Calculated properties

When MgZr3N (magnesium zirconium nitride) (Pmmm, orthorhombic) (external pressure of 8 GPa) is calculated with GGA-PBEsol, the volume is 17.4 Å³/atom. When AgCuAl6 intermetallic (Cmmm, orthorhombic) is calculated with r²SCAN, the volume is 15.4 Å³/atom. When Y5Ge (C2/m) is calculated with HSEsol, the volume is 30.7 Å³/atom. We ran r²SCAN on NaCl-type indium monoselenide (+2.25% isotropic strain within the (001) plane) (remark: doubtful: the k-mesh, or the interpolation on it, may be too coarse) and found that its volume is 25.7 Å³/atom. We ran GGA-PBEsol on ScCdNi4 intermetallic (F-43m, cubic) (-1% [001] uniaxial strain) and found that its volume is 12.9 Å³/atom. When ordered Ti4Zn0.5Cd0.5 (Cmmm, orthorhombic) is calculated with optPBE-vdW, the volume is 17.3 Å³/atom. When Ba3Ga4O9 (barium gallium oxide) (R-3m, rhombohedral) is calculated with GGA-PBEsol, the volume is 12.6 Å³/atom. When Be2Si2P3Sb (C2, monoclinic) is calculated with PET-OMAD-S (machine-learned potential), the volume is 18.1 Å³/atom.